Computed values

compound; case; functional; remark; result
amorphous SiO2 with 4.1 OH/nm²; "bis(ethylcyclopentadienyl)ruthenium adsorbed on a full inhibitor layer of (diethylamino)trimethylsilane (bound by SiMe3(NEt2) + H* → SiC3H9* + C4H11N; 2.8 per nm²), less one molecule per cell,, lateral cell area 1.45 nm², under 10 Pa of gas"; transition-state theory on rev-vdW-DF2//r2SCAN+rVV10; "not checked against measurements; one patch of a glass that a learned potential made; the slab has a lower form; with estimated vibrations"; log10(θ) at adsorption-desorption equilibrium for the intact molecule, 250 °C, reactions ignored -8.0
clean Mo(110); "diethylzinc adsorbed on a full inhibitor layer of (dimethylamino)trimethylsilane (bound by SiMe3(NMe2) → SiC5H14N* + ½ H2; 2.0 per nm²), less one molecule per cell,, lateral cell area 1.54 nm², under 10 Pa of gas"; transition-state theory on rev-vdW-DF2//r2SCAN+rVV10; "not checked against measurements; with estimated vibrations"; log10(θ) at adsorption-desorption equilibrium for the intact molecule, 250 °C, reactions ignored 0.0
clean TiN(100); "bis(cyclopentadienyl)ruthenium adsorbed on a full inhibitor layer of butylphosphonic acid (bound by BuPO3H2 → PC4H10O3* + ½ H2; 5.6 per nm²), lateral cell area 1.78 nm², under 10 Pa of gas"; transition-state theory on r2SCAN+rVV10; "not checked against measurements; its electronic state is in doubt; with estimated vibrations"; log10(θ) at adsorption-desorption equilibrium for the intact molecule, 250 °C, reactions ignored -8.9
clean Ru(0001); "HfI4 adsorbed on a full inhibitor layer of aniline (bound by aniline → C6H6N* + ½ H2; 1.9 per nm²), less one molecule per cell,, lateral cell area 1.57 nm², under 10 Pa of gas"; transition-state theory on rev-vdW-DF2//r2SCAN+rVV10; "not checked against measurements; with estimated vibrations"; log10(θ) at adsorption-desorption equilibrium for the intact molecule, 250 °C, reactions ignored 0.0
clean W(110); tricarbonyl(cycloheptatriene)molybdenum adsorbed, lateral cell area 1.13 nm², under 10 Pa of gas; transition-state theory on r2SCAN+rVV10; the adsorbed molecule has a nearly broken bond; log10(θ) at adsorption-desorption equilibrium for the intact molecule, 250 °C, reactions ignored 0.0
amorphous Al2O3 with 7.2 OH/nm²; PH3 adsorbed, lateral cell area 1.11 nm², under 10 Pa of gas; transition-state theory on HSE06-D3(BJ)//r2SCAN+rVV10; "not checked against measurements; includes a surface proton's move; one patch of a glass that a learned potential made; the slab has a lower form"; log10(θ) at adsorption-desorption equilibrium for the intact molecule, 250 °C, reactions ignored -5.7
amorphous Si3N4 with 4.3 NH2 and 4.3 NH per nm²; "trichloro(cyclopentadienyl)hafnium adsorbed on a full inhibitor layer of acetic acid (bound by AcOH + NH2* → C2H3O2* + NH3; 4.3 per nm²), 1.16 nm² cell, gas at 10 Pa"; transition-state theory on ωB97M-V//r2SCAN+rVV10; "not checked against measurements; one patch of a glass that a learned potential made; the slab has a lower form; with estimated vibrations"; log10(θ) at adsorption-desorption equilibrium for the intact molecule, 250 °C, reactions ignored -4.7
hydroxylated m-ZrO2(-111) slab carrying 4.5 bridging OH per nm²; "MoO2Cl2 adsorbed on a full inhibitor layer of acetic acid (bound by AcOH + OH* → C2H3O2* + H2O; 4.5 per nm²), less one molecule per cell,, lateral cell area 1.33 nm², under 10 Pa of gas"; transition-state theory on HSE06-D3(BJ)//r2SCAN+rVV10; "not checked against measurements; with estimated vibrations"; log10(θ) at adsorption-desorption equilibrium for the intact molecule, 400 °C, reactions ignored 0.0
amorphous HfO2 with 6.7 OH per nm²; "tetrakis(dimethylamido)hafnium adsorbed on a full inhibitor layer of (diethylamino)trimethylsilane (bound by SiMe3(NEt2) + H* → SiC3H9* + C4H11N; 2.5 per nm²), 1.19 nm² cell, gas at 10 Pa"; transition-state theory on optB88-vdW//r2SCAN+rVV10; "not checked against measurements; one patch of a glass that a learned potential made; with estimated vibrations"; log10(θ) at adsorption-desorption equilibrium for the intact molecule, 250 °C, reactions ignored -5.0
clean Cu(111); "bis(cyclopentadienyl)ruthenium adsorbed on a full inhibitor layer of pyridine (bound by pyridine → C5H4N* + ½ H2; 4.7 per nm²), less one molecule per cell,, lateral cell area 1.48 nm², under 10 Pa of gas"; transition-state theory on rev-vdW-DF2//r2SCAN+rVV10; "not checked against measurements; with estimated vibrations"; log10(θ) at adsorption-desorption equilibrium for the intact molecule, 250 °C, reactions ignored -8.1
a-Si2N2O (NH2: 1.7 nm⁻², OH: 3.4 nm⁻², NH: 3.4 nm⁻²); "HfCl4 adsorbed on a full inhibitor layer of (dimethylamino)trimethylsilane (bound by SiMe3(NMe2) + H* → SiC3H9* + C2H7N; 2.5 per nm²), lateral cell area 1.18 nm², under 10 Pa of gas"; transition-state theory on ωB97M-V//r2SCAN+rVV10; "not checked against measurements; one patch of a glass that a learned potential made; the slab has a lower form; with estimated vibrations"; log10(θ) at adsorption-desorption equilibrium for the intact molecule, 250 °C, reactions ignored -7.2